crystal	system	theory	remark	harmonic O-H stretch wavenumber [cm-1]	O-H bond length [Å]	Bader charge of H [e]
H_i in a-InGaZnO₄ (quench rate 270 K/ps)	charge -1, as a hydroxyl whose O is bonded to Ga at 1.90 Å, In at 2.30 Å, with the next O 2.51 Å from H	r2SCAN	a learned potential made the glass; this method's wavenumbers just missed their lab check	3636	0.971	0.57